gaseous V(NMe2)4, name: tetrakis(dimethylamido)vanadium / ωB97X-D3(BJ) / zero-point energy: 8.969 eV
zinc-blende GaP (space group F-43m), Zr on Ga's site, charge +1, no free-carrier scattering / r2SCAN + T-matrix and Boltzmann transport (remark: this method missed its lab check on dopants that give free carriers; the defect's scattering is probably a little low) / lattice thermal conductivity at 300 K for a defect concentration of 1 × 10¹⁷ cm⁻³: 103 W m-1 K-1 / lattice thermal conductivity κ_L (300 K, 1e18 defects/cm³): 98.7 W m-1 K-1 / κ_ph (T = 300 K, n_def = 1 × 10¹⁹ cm⁻³): 74.9 W m-1 K-1 / κ_L at 300 K with 1 × 10²⁰ defects/cm³: 38.6 W m-1 K-1 / k_L (300 K, defect conc. 1e21 cm⁻³): 16.0 W m-1 K-1
bare Ru(0001), tetrakis(dimethylamido)hafnium adsorbed on a full inhibitor layer of trimethoxy(propyl)silane (bound by Si(nPr)(OMe)3 → SiC6H15O3* + ½ H2; 1.9 per nm²), 1.57 nm² cell / r2SCAN+rVV10 / shortest distance from the molecule's N to an inhibitor's H: 2.61 Å / Δz of the precursor's Hf from the undisturbed layer's top heavy atom, positive above it: 2.2 Å / total Bader charge of the adsorbed molecule: 0.01 e
baddeleyite-type hafnium oxide, Si_Hf defect, charge 0, atom: O with 1 Si at 1.71 Å and 3 Hf at 2.35 to 2.77 Å, 1.7 Å from the defect / r2SCAN / ground-state q_Bader(O): -1.51 e / Bader charge difference Δq of O (defective minus pristine crystal): -0.16 e
gas-phase reaction Sb(nPr)Cl2 → SbCl2 + nPr / CCSD(T)//PBE0-D3(BJ) / DH_298 (bond dissociation enthalpy): 241.8 kJ mol⁻¹
electron-impact fragmentation of GaClBr gas into the cation GaCl⁺ and the atomic anion Br⁻ / PBE0-D3(BJ)//ωB97X-D3(BJ) (remark: not checked against measurements) / thermochemical onset at 0 K: 8.16 eV
MoF3 adsorbed on Si-terminated Mo5Si3(110) / detailed balance with unit sticking on optB88-vdW//rev-vdW-DF2 (remark: the same calculation in rev-vdW-DF2 missed its lab check on binding energies) / common logarithm of the desorption rate coefficient k_des in s⁻¹ at 200 °C: -16.2 / common logarithm of the desorption rate coefficient k_des in s⁻¹ at 300 °C: -10.1 / common logarithm of the desorption rate coefficient k_des in s⁻¹ at 400 °C: -6.0
Nb(OEt)5 adsorbed on α-cristobalite SiO2(101) with 4.9 single silanols per nm², molecularly adsorbed at 0.61 per nm² / rev-vdW-DF2//r2SCAN+rVV10 (remark: the same calculation in r2SCAN+rVV10 missed its lab check; counts from the monomer, though the vapour can be largely dimers) / adsorbate binding energy E_b (more negative = stronger binding): -1.28 eV
the Σ5 (210)[001] symmetric tilt grain boundary in C11b MoSi2 / RPBE (remark: not checked against measurements) / work of separation (W_sep): 2.86 J m-2
a 5-layer stack of WS2 in AbA CaC AbA BaB AcA stacking, sites lettered from the bottom, anions in capitals / optB86b-vdW (remark: not checked against measurements) / mean electrostatic potential at the atomic positions in layer 2 referenced to that in layer 1 (bottom layer counted first): 64.0 mV / mean electrostatic potential at the atomic positions in layer 3 referenced to that in layer 2 (bottom layer counted first): -57.2 mV / mean electrostatic potential at the atomic positions in layer 4 referenced to that in layer 3 (bottom layer counted first): -0.7 mV / mean electrostatic potential at the atomic positions in layer 5 referenced to that in layer 4 (bottom layer counted first): -63.7 mV
CF adsorbed on the clean, buckled-dimer Si(100)-p(2×2) surface, molecularly adsorbed at 0.85 per nm² / r2SCAN+rVV10 (remark: at best metastable, as a reacted form is lower in r2SCAN+rVV10) / deformation energy of the surface: 0.35 eV / molecular deformation energy on adsorption: 0.06 eV / adsorbate-slab interaction energy, excluding deformation energies: -3.99 eV / change in nonlocal dispersion energy on adsorption: -0.10 eV / zero-point energy change upon adsorption (ΔZPE): 0.09 eV / maximum harmonic frequency of the adsorbate: 1227 cm⁻¹
wurtzite GaN with 33.3% La on the cation sublattice, (0001)-oriented film at +1% biaxial strain, single Ga32La16N48 special quasirandom structure / r2SCAN+rVV10 / mean q_B(Ga): 1.58 e / mean q_B(La): 1.83 e / mean q_B(N): -1.67 e
zinc-blende SiGe, Cu_i defect, an ordered alloy, charge 0, spin 1/2, about Td symmetry, nucleus: Si with 4 Ge at 2.41 to 2.44 Å and 1 Cu at 2.45 Å, 2.45 Å from the atom with the most spin, mean of 4 alike / DD-PBE0 on HSE06 geometries (remark: probably depends on the cell's size; the isotropic part lacks core polarization) / ²⁹Si a_iso: -31.1 MHz / ²⁹Si anisotropic HFCC A_aniso (A∥ = A_iso + 2A_aniso): 0.01 MHz
pristine Cu(111), butylamine adsorbed, slab cell with a surface area of 0.88 nm² / optB88-vdW//r2SCAN+rVV10 (remark: not checked against measurements) / molecular ΔE_ads (negative for binding): -1.09 eV
oxygen vacancy (V_O) close to the interface between amorphous HfO2 and amorphous In2O3, 2.6 Å into the amorphous In2O3 from interface 2, total charge +1, reaction: H in the O vacancy → the vacancy + H on a nearby anion / HISS + transition-state theory with a kT/h prefactor (remark: one path at one site in one model; may include a change elsewhere in the stack; not checked against measurements) / log10 k_f (k_f in s⁻¹, ZPE-corrected) at 125 °C: -7.4 / log10 k_f (k_f in s⁻¹, ZPE-corrected) at 400 °C: 1.1
an intermediate of the gas-phase abstraction MoO2I2 + H → MoO2I + HI, doublet, with both the old and the new bonds / ωB97M-V//ωB97X-D3(BJ) (remark: not checked against measurements) / ΔH(298 K) relative to separated reactants: -90.1 kJ mol⁻¹
amorphous In-Zn oxide (In:Zn = 1:1), O atom (bonded to 2 In and 2 Zn; 3.30 Å from the defect) (the higher in coupling of 2 such) at interstitial H (charge -1; as a hydroxyl; nearest metals In at 2.3 Å, In at 2.7 Å, Zn at 2.8 Å, In at 2.8 Å and Zn at 3.0 Å) / LAK on r2SCAN geometries (remark: such values missed their lab check; a learned potential made the glass; it may ionize in a larger cell; metals trap two of the electrons, and in HSE06 such forms are almost never as stable as charge +1; includes a lasting rearrangement of the glass) / ¹⁷O NMR quadrupolar coupling parameter C_Q: 2.28 MHz
tungsten carbide (WC) (space group #187) / PBEsol on rescaled r2SCAN geometries / formation enthalpy: -0.23 eV per atom [experiment: formation enthalpy = -9.1 kcal/mol (hexagonal)]
polar orthorhombic (Pca2_1) HfO2, Al on 6.25% of cation sites, Ti on 3.12% of cation sites, compensating O vacancies on 1.56% of O sites, fully relaxed, one Hf29Al2TiO63 special quasirandom structure (SQS), single-domain, x_1 along the long axis and x_3 along P, with P referenced to fluorite / r2SCAN (remark: not checked against measurements) / e33: -1.70 C/m2 / e31: -2.85 C/m2 / e32: -1.93 C/m2 / e15: -0.51 C/m2 / e24: 0.84 C/m2
substrate-free ZrO2 film with a thickness of 8 cation layers, cut parallel to the (100) plane of the polar Pca21 crystal, c as the polar axis, 2 O removed from each side per 26 Å² cell, 2 F added for every O removed / one-shot HSE06 on r2SCAN+rVV10 orbitals and geometries (remark: not checked against measurements; the k-mesh can miss a band edge) / bulk-referenced electron affinity (average of the two surfaces): 4.52 eV
AuAl2 (space group Fm-3m), H trapped at a vacancy of Au, H next to 4 Al, including the vacancy's formation, H taken from H2 gas, removed Au referred to the pure element / PBEsol on rescaled r2SCAN geometries (remark: not checked against measurements) / heat of solution without zero-point correction: 2.87 eV / energy of solution corrected for zero-point vibrations using r2SCAN frequencies: 2.83 eV
adsorbate-free Sb-terminated Si(001) surface with 2×1 periodicity, reaction Si (adatom) + Sb (top layer) → Si (top layer) + Sb (adatom) (an adatom's exchange into the top layer), lateral cell area of 2.36 nm² / r2SCAN+rVV10 (remark: not checked against measurements) / activation energy: 0.69 eV / reverse barrier: 1.03 eV
pair of neutral Li and Sb atoms in vacuum, lowest state found, head-on (180° c.m. scattering), c.m. energies / scalar-relativistic ωB97M-V (remark: not checked against measurements) / classical turning point at 1000 eV: 0.3345 Å / classical turning point at 3000 eV: 0.202 Å
atomic F adsorbed on fluorinated anatase TiO2(001), with 4.7 terminal F per nm², surface coverage 0.78 /nm² / r2SCAN+rVV10 (remark: not checked against measurements; distant slab atoms move, so it may depend on the cell's size; the real surface's reconstruction is left out) / adsorbate binding energy E_b (more negative = stronger binding): -2.06 eV / adsorption energy with respect to 1/2 F2(g): -1.19 eV
surface reaction CH2N* → CH2* + N* on the Si-terminated IrSi(011) surface (axes b < a < c) / harmonic transition-state theory on r2SCAN+rVV10//rev-vdW-DF2 (remark: the same calculation in rev-vdW-DF2 missed its lab check on barriers) / log10 of the rate constant of the forward reaction in s⁻¹ at 200 °C: -8.3 / log10 of the rate constant of the forward reaction in s⁻¹ at 300 °C: -4.8 / log10 of the rate constant of the forward reaction in s⁻¹ at 400 °C: -2.4 / log10 of the reverse rate constant in s⁻¹ at 300 °C, per site at unit coverages: 2.4
amorphous In-Ga-Zn oxide (In:Ga:Zn = 1:2:1), O atom (bonded to 1 In and 3 Zn; 2.93 Å from the defect) at an O vacancy (charge 0; the missing O was bonded to 1 In, 2 Ga and 1 Zn; nearest metals Ga at 1.6 Å, In at 1.7 Å, Ga at 2.1 Å, Zn at 2.5 Å and Zn at 3.6 Å) / r2SCAN (remark: such values missed their lab check; a learned potential made the glass) / ¹⁷O NMR quadrupolar coupling parameter C_Q: 1.76 MHz / EFG tensor asymmetry: 0.29
(0001) facet of wurtzite-type ZnO bearing 5.6 bridging hydroxyl (OH) groups per square nanometer, reaction aniline → NHPh* + H* (by N-H scission), slab cell with a surface area of 1.08 nm² / r2SCAN+rVV10 (remark: this method missed its lab check on barriers; the polar slab has an unscreened field) / TS energy relative to separated reactants: -1.31 eV
NH/TiN(111) (1 ML, bulk-continuation N sites), Cl atom (in ClMoO2; bonded to Mo; accepting 2 H bonds from N) of the adsorbed product of the step N-H* + MoO2Cl2 → N-MoO2Cl* + HCl, at a coverage of 1.08/nm² / RPBE ΔSCF on r2SCAN+rVV10 geometries (remark: not checked against measurements; an idealized termination; the product may have lower forms) / Cl 2p3/2 binding energy plus the adsorbate-free surface's work function minus the 2p3/2 binding energy of Cl bonded to Mo in gaseous MoO2Cl2: -4.53 eV
calcium- and hafnium-codoped wurtzite AlN, with 16.7% and 16.7% of cation sites occupied, respectively, (0001)-oriented film at 0% biaxial strain, single Al32Ca8Hf8N48 special quasirandom structure / r2SCAN (remark: not checked against measurements) / ε_⊥(0) relative to c at fixed strain: 9.68 / ε_∥(0) for E ∥ c at fixed strain: 12.86
amorphous Ga-Zn oxide (Ga:Zn = 1:5), O atom (bonded to 2 Ga and 1 Zn; 3.38 Å from the defect) at an O vacancy holding one H (charge +1; as H on metal; the missing O was bonded to 1 Ga and 3 Zn; nearest metals Zn at 1.5 Å, Zn at 2.1 Å, Zn at 2.1 Å, Ga at 2.4 Å and Zn at 3.4 Å) / r2SCAN (remark: such values missed their lab check; a learned potential made the glass) / ¹⁷O NMR quadrupolar coupling parameter C_Q: 4.04 MHz / EFG tensor asymmetry: 0.28
gas-phase dissociative ionization e⁻ + TiCp(OH)3 → TiCp(OH)2 + OH⁺ + 2 e⁻ / PBE0-D3(BJ)//ωB97X-D3(BJ) (remark: not checked against measurements) / thermochemical onset at 0 K: 16.81 eV
the gas-phase dissociative ionization e⁻ + Mo(NtBu)2F2 → Mo(NtBu)2F + F⁺ + 2 e⁻ / r2SCAN-D4//ωB97X-D3(BJ) (remark: not checked against measurements) / thermochemical onset at 0 K: 23.12 eV